DFT-r2SCAN gives an O atom (bonded to 1 Ga and 2 Zn; 3.16 Å from the defect) at an O vacancy (charge +2; the missing O was bonded to 1 In and 2 Ga; nearest metals Ga at 2.0 Å, In at 2.4 Å, Ga at 3.0 Å, Ga at 3.1 Å and Ga at 3.2 Å) in amorphous In-Ga-Zn-O (In:Ga:Zn = 1:2:1) (remark: not checked against measurements; a learned potential made the glass; without the cell's charged background, about 0.2 eV higher per unit of positive charge; with the core hole its sign may differ) an initial-state O 1s binding-energy shift (relative to its element's mean in the defect-free film) of -0.11 eV and an initial-state O 1s binding-energy shift (relative to the same atom without the defect) of 0.12 eV.
DFT-r2SCAN predicts that an O atom (bonded to 3 Ga; 3.10 Å from the defect) at interstitial H (charge -1; as H on metal; nearest metals In at 1.8 Å, Ga at 2.3 Å, Ga at 2.5 Å, In at 3.0 Å and In at 3.1 Å) in amorphous In-Ga oxide (In:Ga = 1:2) (remark: not checked against measurements; a learned potential made the glass; usually not the lowest form at this charge; without the cell's charged background, about 0.2 eV higher per unit of positive charge; with the core hole its sign may differ) has an initial-state O 1s binding-energy shift (relative to its element's mean in the defect-free film) of 0.20 eV and an initial-state O 1s binding-energy shift (relative to the same atom without the defect) of -0.08 eV.
DFT-r2SCAN predicts that an O atom (bonded to 3 Ga; 2.92 Å from the defect) at an O vacancy holding two H (charge +2; as one H on metal and a hydroxyl; the missing O was bonded to 1 In, 1 Ga and 1 Zn; nearest metals Ga at 2.1 Å, Zn at 2.2 Å, In at 2.7 Å, Ga at 2.8 Å and Zn at 3.1 Å) in amorphous In-Ga-Zn-O (In:Ga:Zn = 1:4:1) (remark: not checked against measurements; a learned potential made the glass; without the cell's charged background, about 0.2 eV higher per unit of positive charge; with the core hole its sign may differ) has an initial-state O 1s binding-energy shift (relative to its element's mean in the defect-free film) of 0.17 eV and an initial-state O 1s binding-energy shift (relative to the same atom without the defect) of 0.30 eV.
DFT-r2SCAN gives an O vacancy holding two H (charge 0) in amorphous indium-zinc oxide (1:2 In:Zn) (remark: not checked against measurements; a learned potential made the glass; with the core hole its sign may differ; some sites include a lasting rearrangement of the glass) an initial-state O 1s binding-energy shift (averaged over the O within 4 Å of the defect, relative to the same atoms without it, mean over 8 sites) of -0.02 eV, an initial-state O 1s binding-energy shift (averaged over the O within 4 Å of the defect, relative to the same atoms without it, lowest of 8 sites) of -0.13 eV, an initial-state O 1s binding-energy shift (averaged over the O within 4 Å of the defect, relative to the same atoms without it, highest of 8 sites) of 0.08 eV and a scatter (1σ) of the initial-state O 1s binding-energy shift (among 8 sites, each averaged over the O within 4 Å of the defect, relative to the same atoms without it) of 0.08 eV.